{"formula": "AlN", "case": "complex of an aluminum vacancy and a nitrogen vacancy, net charge 0 e", "xc": "r2SCAN meta-GGA", "remark": "such values missed their lab check", "initial-state N 1s core-level shift (CLS) in binding energy vs. pristine bulk, mean over 2 atoms 2.5 Å from the defect centre [eV]": -1.75, "N 1s binding energy shift relative to defect-free bulk in the initial-state approximation (single atom 2.6 Å from the defect centre) [eV]": -1.56, "initial-state N 1s core-level shift (CLS) in binding energy vs. pristine bulk, mean over 2 atoms 3.2 Å from the defect centre [eV]": 0.55, "N 1s binding energy shift relative to defect-free bulk in the initial-state approximation (single atom 3.9 Å from the defect centre) [eV]": 0.66, "N 1s binding energy shift relative to defect-free bulk in the initial-state approximation (single atom 5.2 Å from the defect centre) [eV]": 0.88}
{"formula": "wurtzite GaN", "sg": "P63mc", "case": "vacancy of Ga next to a vacancy of N, charge -2", "xc": "r2SCAN meta-GGA", "remark": "such values missed their lab check", "initial-state N 1s core-level shift (CLS) in binding energy vs. pristine bulk, mean over 3 atoms 2.6 Å from the defect centre [eV]": -2.17, "initial-state N 1s core-level shift (CLS) in binding energy vs. pristine bulk, mean over 2 atoms 3.3 Å from the defect centre [eV]": -0.54}
{"formula": "β-Si3N4", "case": "complex of a substitutional carbon impurity at the silicon site and an interstitial oxygen atom, net charge -2 e", "xc": "r2SCAN meta-GGA", "remark": "such values missed their lab check", "N 1s binding energy shift relative to defect-free bulk in the initial-state approximation (single atom 2.8 Å from the defect centre) [eV]": -1.20, "Si 2p binding energy shift relative to defect-free bulk in the initial-state approximation (single atom 2.9 Å from the defect centre) [eV]": -1.85, "Si 2p binding energy shift relative to defect-free bulk in the initial-state approximation (single atom 3.0 Å from the defect centre) [eV]": -0.49, "N 1s binding energy shift relative to defect-free bulk in the initial-state approximation (single atom 3.1 Å from the defect centre) [eV]": -3.39, "Si 2p binding energy shift relative to defect-free bulk in the initial-state approximation (single atom 3.2 Å from the defect centre) [eV]": -1.83, "N 1s binding energy shift relative to defect-free bulk in the initial-state approximation (single atom 3.3 Å from the defect centre) [eV]": -0.78}
{"formula": "zinc-blende BN", "case": "substitutional carbon impurity at the nitrogen site, net charge -1 e", "xc": "r2SCAN meta-GGA", "remark": "such values missed their lab check", "initial-state N 1s core-level shift (CLS) in binding energy vs. pristine bulk, mean over 12 atoms 2.6 Å from the defect centre [eV]": -0.82}